First-principles data

TiW3Ge8 (Pm) was studied in PBE+rVV10L (remark: doubtful: it includes the strain energy of another functional's geometry), where its E_f equals -0.08 eV/atom.
ordered Sn0.5Ge0.25Si0.25 (R3m) was studied in LDA, where its E_f equals 0.17 eV/atom.
Within GGA-PBE, ordered ZnGeAs0.5P1.5 (C2) is found to have an E_f of -0.21 eV/atom.
ordered YInAl0.5Ga1.5O6 (R3) was studied in r²SCAN (remark: doubtful: it includes the strain energy of another functional's geometry), where its E_f equals -2.52 eV/atom.
TiMo3N4 (P-6m2) was studied in r²SCAN (remark: doubtful: it includes the strain energy of another functional's geometry), where its E_f equals -0.80 eV/atom.
MgPd2PtN3F3 (Pm) was studied in GGA-PBE, where its E_f equals -0.46 eV/atom.
Within GGA-PBE, ordered Si0.125Ge0.875 (P-43m) is found to have an E_f of 0.01 eV/atom.
Within LDA, NaLiTa2O6 (R3) is found to have an E_f of -3.10 eV/atom.
ordered Si0.5Sn0.375Ge0.125 (Pm-3m) was studied in PET-OMAD-S (machine-learned potential), where its E_f equals 0.29 eV/atom.
pyrite-type SnO2 (Pa-3) was studied in GGA-PBEsol, where its E_f equals -1.44 eV/atom. As measured, SnO2 (P42/mnm) has a formation enthalpy of -577.6 kJ/mol (298 K).
Within LDA, TaSnSe4 (P2/m) (remark: doubtful: it includes the strain energy of another functional's geometry) is found to have an E_f of -0.53 eV/atom.
Within rev-vdW-DF2, ordered SnS1.5Se0.5 (P2_1/m) is found to have an E_f of -0.46 eV/atom.